DFT results

Calculations on ordered CsBr$_{1.5}$Cl$_{1.5}$ (Pmc2$_{1}$) with an optimally tuned hybrid with spin-orbit coupling yield a calculated band gap of 5.20 eV.

With HSE06+D3, we obtain for triarsenic acid (H$_{5}$As$_{3}$O$_{10}$) (P$\bar{1}$) a net magnetization of 0.00 Bohr magnetons per atom.

Calculations on Zr$_{4}$BSe$_{3}$ (P$\bar{3}$m1) with r²SCAN yield a net magnetization of 0.00 Bohr magnetons per atom.

Calculations on platinum(IV) iodide (PtI$_{4}$) (C2/c) with rev-vdW-DF2 yield a calculated band gap of 0.30 eV.

With r²SCAN+rVV10, at 0 K, by one route, we obtain for KH3TeO4 (Pna21) a spontaneous electric polarisation (P$_{s}$) of 31.1 μC/cm2.

With r²SCAN, we obtain for CaPbHgF$_{6}$ (P3m1) a high-frequency dielectric constant of 2.94, a wavenumber of the lowest optical phonon at the Γ point of 50 cm^-1, a max. Gamma-point phonon frequency (incl. LO/TO splitting) of 434 cm^-1 and a polar coupling factor 1/ε(∞) − 1/ε(0) of 0.266.

Calculations on CBTSe (BaCu$_{2}$SnSe$_{4}$) (I222) with r²SCAN yield a net magnetization of 0.00 Bohr magnetons per atom.

With r²SCAN, we obtain for CaAlGe (P$\bar{6}$m2) a smallest principal plasma frequency ħω_p of 3.70 eV, a solar absorptivity of a planar surface of 55 %, a plasmonic FOM (−Re ε/Im ε) at 300 nm of 0.35, a reflectance at 300 nm of 55 %, a light transmittance τ$_{v}$ of a layer of thickness 10 nm under daylight illumination of 42 % and a difference in reflectivity between polarization directions at a wavelength of 300 nm of 27 points.